1. Sb_Zn-doped Zn2SnO4 (P4122) at 6.25% site fraction, 1.5×10²¹ Sb/cm³, periodic array of neutral dopants, site beside 4 O, at the undoped r2SCAN lattice, site symmetry 2, no spin-orbit coupling: r²SCAN (remark: not checked against measurements) Fermi level relative to the conduction band minimum in the rigid-band model of the undoped host with the same number of electrons 1.380 eV, DOS(E_F) of the pristine host under equivalent rigid-band electron doping 2.2e+21 per eV per cm³
2. heavily doped GaP (F-43m) with 1.56% substitution of Ga by Sn ([Sn] = 3.9×10²⁰ cm⁻³), periodic array of neutral dopants, at the undoped r2SCAN lattice, no spin-orbit coupling: r²SCAN (remark: not checked against measurements; the sampled k-points may miss some valleys) ε_F − ε_c for the undoped host with a jellium background at matched electron concentration 0.141 eV
3. heavily doped BP (F-43m) with 1.56% substitution of B by C ([C] = 6.7×10²⁰ cm⁻³), periodic array of neutral dopants, at the undoped r2SCAN lattice, no spin-orbit coupling: r²SCAN (remark: not checked against measurements) ε_F − ε_c for the undoped host with a jellium background at matched electron concentration 0.193 eV
4. Zn2SnO4 (P4122) with H on 3.12% of the O sites (1.5×10²¹ cm⁻³), periodic array of neutral dopants, site beside 3 Zn and 1 Sn, at the undoped r2SCAN lattice, site symmetry 1, no spin-orbit coupling: LAK on r2SCAN geometries (remark: not checked against measurements) ε_F − ε_c for the undoped host with a jellium background at matched electron concentration 1.366 eV
5. R3m-phase InGaZnO4 doped on the Zn site at La/(La + Zn) = 11.1 at.% (1.4×10²¹ La atoms/cm³), crystal with Ga and Zn in separate layers, periodic array of neutral dopants, at the undoped r2SCAN lattice, no spin-orbit coupling: LAK on r2SCAN geometries (remark: not checked against measurements) ε_F − ε_c for the undoped host with a jellium background at matched electron concentration 1.312 eV
6. Zn2SnO4 (P4122) with Cl on 6.25% of the O sites (3.1×10²¹ cm⁻³), periodic array of neutral dopants, site beside 3 Zn and 1 Sn, at the undoped r2SCAN lattice, no spin-orbit coupling: LAK on r2SCAN geometries (remark: not checked against measurements) E_F relative to the CB edge 1.833 eV
7. N-site-doped InN (P63mc, [Se]/([Se]+[N]) = 6.25%, N_Se = 2.0×10²¹ cm⁻³), periodic array of neutral dopants, at the undoped r2SCAN lattice, no spin-orbit coupling: HSE06 on r2SCAN geometries (remark: not checked against measurements) Fermi level relative to the conduction band minimum in the rigid-band model of the undoped host with the same number of electrons 2.099 eV, DOS(E_F) of the pristine host under equivalent rigid-band electron doping 2.7e+21 per eV per cm³
8. c-BN:Se (F-43m) with Se_N on 6.25% of N sites, 5.3×10²¹ cm⁻³, periodic array of neutral dopants, at the undoped r2SCAN lattice, no spin-orbit coupling: r²SCAN (remark: not checked against measurements) Fermi level relative to the conduction band minimum in the rigid-band model of the undoped host with the same number of electrons 1.126 eV, DOS(E_F) of the pristine host under equivalent rigid-band electron doping 8e+21 per eV per cm³